Simulation summary

PW91 predicts that ordered Al4Sb0.5As2.5Bi in I-42m (remark: doubtful: it includes the strain energy of another functional's geometry) has a ΔH_mix relative to Al4Sb3Bi (P-4m2) and Al4As3Bi (P-4m2) of 9.723 meV per atom.